crystal & space group & theory & remark & mixing enthalpy with respect to R-3m NaIrS2 and R-3m NaIrSe2 [meV atom⁻¹] \\
\hline
monoclinic NaIrSeS & Cm & LDA & doubtful: it includes the strain energy of another functional's geometry & 9.538 \\